- HfZrO4 (space group Pc), Al on Hf's site next to C on O's site, polar orthorhombic phase, Hf and Zr in alternate (001) planes, charge +3, at a 3-fold site of O, C1 symmetry: RPBE at r2SCAN's lattice mean distance from C to 2 O neighbours (for the defect's C) 1.305 Å, mean distance from Al to 3 O neighbours (for the defect's Al) 1.841 Å